Computed values

Pt12Rh3Ni (space group P4/mmm) by r²SCAN -> sizes of spin moments (with spin-orbit coupling, Ni) 1.01 μB, sizes of spin moments (with spin-orbit coupling, Pt) 0.23 μB, net spin moment (with spin-orbit coupling) 5.07 μB per formula unit
CoNb2P (space group P21/m) by r²SCAN -> nearest neighbours (Co–P) 2.22 Å, nearest neighbours (Nb–Co) 2.56 Å, nearest neighbours (Nb–P) 2.59 Å
Zn2Au2Pd3 (space group R-3m) by r²SCAN -> mean interband ε2 from 800 to 2500 nm 30
LaRh4Ga6 (space group P-6m2) by r²SCAN -> states at the Fermi level 0.39 per eV per atom
Al2CaB28 (space group P1) by r2SCAN shifted to the HSE06 gap -> refractive index at long wavelengths 2.96, electronic permittivity 8.77, refractive index at 589 nm 3.19, birefringence at long wavelengths 0.045, birefringence at 589 nm 0.124, onset of direct absorption at 1 per μm 1.88 eV
CoGd4Cl5 (space group C2/m) by r2SCAN+rVV10 -> energy above hull 0.0 meV/atom, cohesive energy 4.74 eV/atom, density 5.39 g/cm³
Al2PtZr2 (space group P4/mbm) by r²SCAN -> states at Fermi level with spin-orbit coupling 0.32 per eV per atom, cohesive energy with spin-orbit coupling 5.56 eV/atom
Na3ScU2S6 (space group C2/m) by r²SCAN -> site moments (Sc) 0.15 μB, site moments (U) 2.50 μB
RbSbCl6 (space group C2/c) by r2SCAN+rVV10 -> mean Bader basin volume (Rb) 28.1 Å³, mean Bader basin volume (Sb) 12.2 Å³, mean Bader basin volume (Cl) 29.8 Å³
Al2RuCo (space group Fm-3m) by r²SCAN -> bulk modulus 184 GPa
Mn2ScB6 (space group Immm) by r²SCAN -> resistivity times mean free path along worst axis 31.6 ×10⁻¹⁶ Ω m²
RaCo2(PO4)2·H2O (space group C2) by r2SCAN+U -> hole mass (along b) 9.3 m_e, hole mass (normal to the bc plane) 28 m_e